According to r²SCAN, Si: the Si(001) surface with 1 Ge, 4 O and 1 H added, and 1 Si removed, structure 6da6ae has an energy from the start of -1.58 eV.